According to hybrid DFT (HSE06), Mg substituting for Ca in ordered Sr<sub>0.5</sub>Ca<sub>0.5</sub>Si<sub>2</sub> [#119] (1 in every 5 substituted) has an electronic DOS in a window of about ±0.4 eV centered on the Fermi energy of 0.248 states/eV per atom.
At the LAK level, a neutral interstitial H atom in Al<sub>2</sub>Ga<sub>2</sub>MgO<sub>8</sub>Zn [#44] (28-atom supercell, referenced to the pure elements) (remark: doubtful: it includes the strain energy of another functional's geometry) shows a formation enthalpy of 3.10 eV.
According to DFT (r2SCAN), Ga substituting for Mg (site 2 of 2) in beta-magnesium molybdate [#12] (25% Ga doping) has a net μ<sub>spin</sub> per cell of 1 μ_B.
At the DFT-PBEsol level, BiMnPd<sub>6</sub> [#123] shows a cell volume per atom of 15.6 Å^3/atom.